DFT results

## LaY3Pd4O10 (Pm)
r²SCAN results
shortest Pd–neighbor distance in the first coordination shell: 2.009 Å
longest Pd–X distance (X = first-shell neighbor): 2.064 Å